Calculated properties

With r2SCAN+U, we obtain for the (31-2) surface of LiCr2Re2F15 (space group C2/c) a surface energy of 0.58 J/m2. With r2SCAN, we obtain for Ba3Sr6La6Al6Re4O35 (20-1) (space group No. 12) a surface energy of 1.38 J/m2. Calculations on BaCo8RuSi4 (001) (space group No. 140) with r2SCAN yield a surface energy of 1.71 J/m2. Calculations on Bi3ScMo2O12 (100) (space group No. 15) with r2SCAN yield a surface energy of 0.51 J/m2.